Calculated properties

K2SnSe3 (P-1)
functional: r2SCAN+rVV10
mass that the first step takes up as O2: 7.4 %

silica (Ima2)
functional: r2SCAN meta-GGA
shear modulus: 21 GPa
Young's modulus: 50 GPa
expt.: SiO2 (amorphous): shear modulus = 32 GPa (293 K); SiO2 (amorphous, vitreous): Young's modulus = 73 GPa (298 K)

YGaO2 (R3m)
functional: r2SCANh
computed least direct gap: 3.00 eV
density: 4.63 g/cm³
energy above competing phases: 488 meV/atom

CePt2Si2 (P4/nmm)
functional: DFT (PBE)
net magnetic moment: 0.00 μB per atom